* the aqueous oxidation of the Si-Si bond of Si(OH)-Si at a corner of a ten-atom cage cut from silicon and capped with H, as on a (111) face (a cluster model of silicon) by H2O2 with NH3, 3 further explicit waters, etchant at 1 mol/L, its parts already together, multistep oxidation: ωB97M-V/SMD//B3LYP-D4 (remark: this method missed its lab check) reactant-complex free energy at 25 °C, referenced to the free reactants 16.2 kJ mol⁻¹, relative Gibbs energy of TS1 (Si-O formation, 25 °C, separated reactants taken as zero) 44.6 kJ mol⁻¹, free-energy difference at 25 °C (first intermediate, an adduct, minus separated reactants) 31.7 kJ mol⁻¹, second-intermediate free energy referenced to the free reactants (bond broken, entering group bonded to the centre, 25 °C) 55.0 kJ mol⁻¹, Gibbs free energy of the product complex relative to the separated reactants at 25 °C -485.0 kJ mol⁻¹
* FeSi-type ruthenium monosilicide in #198, Pt_i, μi = μi(pure element) for every species: HSE06 (remark: an unsure finite-size correction; a lower state may be missing; a hybrid suits this metal reservoir poorly; not checked against measurements) midgap formation energy 5.26 eV, defect charge state q (EF at midgap) -1 e, defect formation energy at the valence band maximum (q = +1) 5.14 eV, defect formation energy at the valence band maximum (q = 0) 5.27 eV, defect formation energy at the valence band maximum (q = -1) 5.63 eV, defect formation energy at the valence band maximum (q = -2) 6.10 eV
* a-In-Ga-O (cation ratio In:Ga = 1:2), O atom (bonded to 1 In and 2 Ga; 2.26 Å from the defect) at interstitial H (charge -1; as a hydroxyl; nearest metals Ga at 2.4 Å, In at 2.8 Å, Ga at 2.9 Å, Ga at 3.1 Å and Ga at 3.4 Å): r2SCAN (remark: not checked against measurements; a learned potential made the glass; metals trap two of the electrons, and in HSE06 such forms are almost never as stable as charge +1; without the cell's charged background, about 0.2 eV higher per unit of positive charge; with the core hole its sign may differ) initial-state chemical shift of the O 1s binding energy from its mean in the defect-free film -0.39 eV, initial-state O 1s core-level binding energy shift relative to the same atom in the defect-free structure -0.10 eV
* PtCoO2 (platinum cobaltate) in #166, delafossite structure, uniaxial tension along [10-10], all other stress components relaxed: r2SCAN relative change in volume ΔV/V0 under 1% tensile strain 0.5 %, relative change in volume ΔV/V0 under 2.5% tensile strain 1.3 %, relative change in volume ΔV/V0 under 5% tensile strain 2.6 %, relative change in volume ΔV/V0 under 7.5% tensile strain 4.1 %, relative change in volume ΔV/V0 under 10% tensile strain 5.8 %, relative change in volume ΔV/V0 under 12.5% tensile strain 7.4 %
* bare Ta(110) surface, surface Ta atom (bonded to H and 10 Ta; level with the adsorbate-free surface's top heavy atom; one of 4 alike) beside the adsorbed product of the step SiH3* → SiH2* + H* (earlier: SiH4 dissociates at its bond to H), 0.81 nm⁻² coverage: r²SCAN+rVV10 (remark: the product may have lower forms) Ta-H bond distance 2.02 Å, smallest bond length d(Ta–Ta) 2.76 Å, maximum Ta–Ta bond length 3.34 Å
* α-cristobalite SiO2(101) with 4.9 single silanols per nm², C atom (in C9H23HfN3; bonded to 3 H and N; C-N 1.46 Å) of the adsorbed product of the step O-Hf(NEtMe)3* + H → O-Hf(NEtMe)2(NMeCHMe)* + H2 (earlier: Hf(NEtMe)4 binds at O-H and loses NEtMe as HNEtMe), coverage 0.61 per nm²: HSE06 ΔSCF on r²SCAN+rVV10 geometries (remark: not checked against measurements; the product may have lower forms) C 1s binding-energy shift relative to gas-phase Hf(NEtMe)4 (C bonded to 3 H and N), averaged over 4 atoms of this kind 0.40 eV
* reaction Al(CH3CH(CH2)CH3)(dmap)* → Al(CH3CH(CH2)CH3)* + dmap* on Al-terminated Ni2Al3(10-11), dmap: 1-dimethylamino-2-propoxide: harmonic transition-state theory on optB88-vdW//rev-vdW-DF2 (remark: the same calculation in rev-vdW-DF2 missed its lab check on barriers; DFT didn't follow the whole path) log10(kf/s⁻¹) at 200 °C 3.5, log10(kf/s⁻¹) at 300 °C 5.1, log10(kf/s⁻¹) at 400 °C 6.2, common logarithm of the rate constant of the back reaction in s⁻¹ per site, at 300 °C and unit coverages 3.9
* a-In-Zn-O (cation ratio In:Zn = 1:2), O atom (bonded to 1 In and 3 Zn; 3.01 Å from the defect) at interstitial H (charge -1; as a hydroxyl; nearest metals Zn at 2.5 Å, In at 2.8 Å, Zn at 2.9 Å, Zn at 3.1 Å and In at 3.1 Å): r2SCAN (remark: not checked against measurements; a learned potential made the glass; it may ionize in a larger cell; metals trap two of the electrons, and in HSE06 such forms are almost never as stable as charge +1; without the cell's charged background, about 0.2 eV higher per unit of positive charge; with the core hole its sign may differ) initial-state chemical shift of the O 1s binding energy from its mean in the defect-free film -0.09 eV, initial-state O 1s core-level binding energy shift relative to the same atom in the defect-free structure 0.04 eV